Calculated properties

At the rev-vdW-DF2 level, the reaction Rh(hfac)(CO)2* → Rh(CF3C(O)CC(CF3)O)(CO)2* + H* on Rh(111) precovered with 2.5 CH3 per nm² (1.57 nm² cell, hfac: hexafluoroacetylacetonate) (remark: the search may have missed a lower arrangement of the layer) shows a C-H distance in the transition state (breaking bond) of 1.58 Å, a magnitude of the transition state's imaginary frequency (rigid slab) of 885 cm-1, a net Bader charge on the adsorbate in the transition state of -1.03 e and a zero-point correction to the forward barrier of -0.17 eV. At the G0W0@ωB97X-D3(BJ)//ωB97X-D3(BJ) level, gaseous PMe2(NHMe) (name: dimethyl(methylamino)phosphine) shows a binding energy of occupied level 7 (counted from the highest, with levels of like energy grouped) of 14.7 eV, a binding energy of occupied level 8 (counted from the highest, with levels of like energy grouped) of 14.9 eV, a binding energy of occupied level 9 (counted from the highest, with levels of like energy grouped) of 15.3 eV, a binding energy of occupied level 10 (counted from the highest, with levels of like energy grouped) of 16.2 eV and a binding energy of occupied level 11 (counted from the highest, with levels of like energy grouped) of 18.2 eV.